## Cl loss from NbCl₅* to give NbCl₄* and Cl* on the Si-terminated (101̄2) facet of NbSi₂ already carrying 9.8 H adatoms per nm², in-plane cell area 1.53 nm²
harmonic transition-state theory on r²SCAN+rVV10//rev-vdW-DF2 results
remark: the same calculation in rev-vdW-DF2 missed its lab check on clean surfaces' barriers; the surface itself rearranges; the layer rearranges into a higher form than its reference, and a lower one may exist; may be too fast, as any rise to the separated fragments isn't counted
log10 of the rate constant of the forward reaction in s⁻¹ at 200 °C: 9.4
log10 of the rate constant of the forward reaction in s⁻¹ at 300 °C: 10.1
log10 of the rate constant of the forward reaction in s⁻¹ at 400 °C: 10.5
log10 of the unblocked reaction probability per gas-surface encounter at 300 °C (no blocking by the layer): 0.0

## reaction HCOOH* → HCOO* + H* on Ir(211) precovered with 1.6 hfac per nm², 1.82 nm² cell, hfac: hexafluoroacetylacetonate
rev-vdW-DF2 results
remark: this method missed its lab check on clean surfaces' barriers; the clean surface's cell may differ in width
transition-state energy relative to that on the clean surface, both referenced to the gas phase: -0.19 eV

## Al(CH₃CH(CH₂)CH₃)F₂ adsorbate on the Al-terminated ZrAl₃(110) surface (D0₂₃ structure)
optB88-vdW//rev-vdW-DF2 results
remark: the same calculation in rev-vdW-DF2 missed its lab check
surface binding energy of the adsorbate, Eb (negative if bound): -2.20 eV
formation energy w.r.t. Al(s) + CH₄(g) + HF(g) + H₂(g): -2.62 eV

## TiSi₂O₆ with an amorphous structure, one Xe atom, guest stationary in the most stable position of one cell, its centre 2.59 Å from the nearest atom of the empty glass, nearest guest–host pair Xe–O at 2.99 Å
r²SCAN+rVV10 results
remark: a learned potential made the glass; bonds of the glass change; counted from a lower form of the glass
Bader charge on Xe: 0.06 e
maximum host-atom displacement: 0.75 Å
ΔE_strain of the amorphous host: 0.35 eV

## alpha-Al₂O₃ in R3̄c, Ca_Al center, charge +1, spin 1, about C1 symmetry, nucleus: Al with 6 O at 1.80 to 2.16 Å, 2.16 Å from the atom with the most spin
hybrid DFT (HSE06) results
²⁷Al nuclear quadrupole coupling constant (NQCC): -6.46 MHz
ηQ: 0.76
Voronoi atomic spin population ρ: -0.007 electrons
net s-electron spin within the atom's projector augmented-wave sphere: -0.003 electrons
PAW-sphere p spin population of the atom: -0.004 electrons
Nd↑ − Nd↓ in the atom's PAW sphere: -0.001 electrons

## dehydrated a-SiO₂ (strained, exposed Si sites, 1.4 free OH nm⁻²), C atom (bonded to H, 2 C and Co; one of 5 alike) of intact adsorbed CoCp(CO)2, coverage 0.69 × 10¹⁴ cm⁻²
HSE06 ΔSCF on r²SCAN+rVV10 geometries results
remark: not checked against measurements; one small patch, and a learned potential made the glass; the surface is metastable, as it has a lower form; at best metastable, as a reacted form is lower
core-level C 1s binding-energy shift (relative to C bonded to H, 2 C and Co in gaseous CoCp(CO)2): 0.86 eV

## beta-Ga₂O₃, N_O-Zr_Ga, charge 0, on the O site with 4 Ga at 1.87 to 2.07 Å and the Ga site with 6 O at 1.94 to 2.07 Å, atom: N with 3 Ga at 1.86 to 2.00 Å and 1 Zr at 2.11 Å, part of the defect
HSE06 ΔSCF on r²SCAN geometries results
remark: such values missed their lab check
N 1s XPS chemical shift vs. N on the O site (q = -1): 0.41 eV

## a-In–Ga–Zn–O with cation ratio In:Ga:Zn = 1:3:6, In atom (bonded to 5 O; 2.74 Å from the defect) at interstitial H (charge +1; as a hydroxyl; nearest metals Zn at 2.2 Å, Zn at 2.4 Å, Ga at 2.4 Å, In at 2.7 Å and Zn at 2.8 Å)
HSE06 on r²SCAN geometries results
remark: such values missed their lab check, which had only other elements; a learned potential made the glass
nuclear quadrupole interaction constant C_Q(¹¹⁵In): -330 MHz

## In-Zn-O in the amorphous phase (In:Zn at. ratio 1:5), Zn atom (bonded to 4 O; 2.90 Å from the defect) at interstitial H (charge +1; as a hydroxyl; nearest metals Zn at 2.2 Å, Zn at 2.4 Å, Zn at 2.6 Å, Zn at 2.7 Å and In at 2.8 Å)
HSE06 on r²SCAN geometries results
remark: such values missed their lab check; a learned potential made the glass
⁶⁷Zn quadrupolar coupling constant C_Q: -21.6 MHz

## gaseous Cu(Me-amd)2, name: bis(N,N'-dimethylacetamidinato)copper
ωB97M-V//ωB97X-D3(BJ) results
contribution of nitrogen 2p atomic orbitals to the molecular orbital holding the excess electron in the rearranged anion: 66 %
contribution of copper 3d atomic orbitals to the molecular orbital holding the excess electron in the rearranged anion: 25 %
contribution of hydrogen 1s atomic orbitals to the molecular orbital holding the excess electron in the rearranged anion: 7 %
square root of the mean-square radius of the rearranged anion's excess-electron orbital: 2.5 Å

## baddeleyite-type HfO₂, Al_Hf-Lu_Hf, charge -1, spin 1/2, about C1 symmetry, nucleus: Hf with 7 O at 2.02 to 2.30 Å, 2.14 Å from the atom with the most spin
hybrid DFT (HSE06) results
remark: this charge is never the stable one; the isotropic part lacks core polarization
A_iso(¹⁷⁷Hf): -23.4 MHz
¹⁷⁷Hf anisotropic hyperfine parameter b (A∥ = a + 2b): 0.91 MHz

## Ga-Zn-O in the amorphous phase (Ga:Zn at. ratio 2:1), O atom (bonded to 4 Ga; to 3 Ga without the defect; 2.65 Å from the defect) at an O vacancy holding two H (charge 0; as two H on metals; the missing O was bonded to 3 Ga; nearest metals Ga at 1.8 Å, Ga at 2.1 Å, Ga at 2.2 Å, Zn at 3.4 Å and Ga at 3.5 Å)
HSE06 on r²SCAN geometries results
remark: such values missed their lab check; a learned potential made the glass
oxygen-17 quadrupolar coupling C_Q: 4.22 MHz